At the r2SCAN with HSE06 band edges level, V_Si in La3CuSiS7 [P63, no. 173] (defect formation energy minimized over growth conditions) (remark: further charges may be stable) shows a formation energy with Fermi level at valence band top (charge +2) of 0.17 eV, a formation energy with Fermi level at valence band top (charge +1) of 1.28 eV, a formation energy with Fermi level at valence band top (charge 0) of 2.06 eV, a formation energy with Fermi level at valence band top (charge -1) of 3.77 eV, a formation energy with Fermi level at valence band top (charge -2) of 4.72 eV and a formation energy with Fermi level at valence band top (charge -3) of 7.08 eV.
According to r2SCAN+rVV10 with HSE06 band edges, Se_i in Mg3TeSe2 [Cc, no. 9] has a transition level above valence band (+2/+1) of 0.56 eV, a transition level below conduction band (+2/+1) of 2.68 eV, a transition level above valence band (+1/0) of 0.69 eV, a transition level below conduction band (+1/0) of 2.55 eV, a transition level above valence band (0/-2) of 2.60 eV and a transition level below conduction band (0/-2) of 0.65 eV.
At the r2SCAN+rVV10 with HSE06 band edges level, Te on Cd's site in CdZnTe2 [R3m] shows a unpaired electrons (charge +2) of 0.00, a unpaired electrons (charge +1) of 1, a unpaired electrons (charge 0) of 0.00, a unpaired electrons (charge -1) of 1 and a unpaired electrons (charge -2) of 0.00.
At the r2SCAN+rVV10 level, the (010) facet of BaFe2Se3 [Pmc21, no. 26] (Se termination above Se and 2 Fe, from the bulk band edges) shows an electron affinity of 4.91 eV.
At the r²SCAN level, the (01-12) facet of huntite-type yttrium gallium borate (O termination above YBO (out of YGaB2O2) and O, from the bulk band edges) shows an ionization potential of 7.40 eV.
According to r²SCAN, a dilute Mg impurity in alpha-molybdenum disilicide (remark: it replaces Si; with a chemical potential of -0.55 eV for the replaced atom) has a heat of solution from its element of 0.94 eV.
At the HSE06 level, the (110) facet of C13H9MnNO5 [Imma, no. 74] (3 H (out of C2H3) termination above O, 2 C (out of 3 C), CONH, H, 3 C, C2H2 (out of C2H3) and C, from the bulk band edges) shows an electron affinity of 2.88 eV.
At the r2SCAN+rVV10 level, YBiBr6 [C2, no. 5] shows a layer electron affinity of 3.38 eV, a layer thickness between outermost nuclei of 3.23 Å, a layer spacing in the crystal of 6.36 Å and a shortest contact between layers of 3.89 Å.
According to r2SCAN+U, the (101) facet of GdTi2O5 [Pbam, no. 55] (Ti termination above GdO2, pattern: 2 of 2 that end so) has a surface energy of 1.18 J/m2.
According to r2SCAN with HSE06 band edges, Vac_V in vanadium(V) oxide [Cc, no. 9] (site 4a: 0 0.13 0) has a transition level above valence band (+3/+2) of 1.41 eV, a transition level below conduction band (+3/+2) of 1.56 eV, a transition level above valence band (-1/-5) of 2.44 eV and a transition level below conduction band (-1/-5) of 0.54 eV.
According to r²SCAN, V_Bi⁰ in Nd2BiO2 [I4/mmm, no. 139] (bismuth chemical potential at its upper limit) has a unrelaxed formation energy of 1.55 eV.
At the r²SCAN level, the (001) facet of ZnPt3O6 [Cmmm, no. 65] (half a layer of Pt2O2 termination above ZnPtO4) shows a surface energy of 2.04 J/m2.
According to DD-RSH-CAM, H_i in Lu3B5O12 [Pmna, no. 53] has a transition level above valence band (+1/-1) of 6.29 eV and a transition level below conduction band (+1/-1) of 2.70 eV.
At the r2SCAN with HSE06 band edges level, interstitial O in CuNbO3 [C2/m] (in the growth that favours it most) (remark: further charges may be stable) shows a formation energy with Fermi level at valence band top (charge -1) of 2.00 eV and a formation energy with Fermi level at valence band top (charge -2) of 3.00 eV.
According to r2SCAN with HSE06 band edges, N_Se in Cu2GaAlSe2S2 [C2, no. 5] (remark: further charges may be stable) has a unpaired electrons (charge 0) of 1 and a unpaired electrons (charge -1) of 0.00.
At the r2SCAN with HSE06 band edges level, Cu_i in enargite Cu3AsS4 shows an emission width at 300 K (hole capture at charge 0) of 0.24 eV.